First-principles data

| Crystal | Symmetry | Method | Remark | Ga6PN5–Al6PN5 mixing energy (Cm endmembers as reference) [meV per atom] |
|---|---|---|---|---|
| Al5GaPN5 | Cm | r²SCAN | doubtful: it includes the strain energy of another functional's geometry | -2.600 |
| Al3Ga3PN5 | P1, No. 1 | r²SCAN | doubtful: it includes the strain energy of another functional's geometry | 3.726 |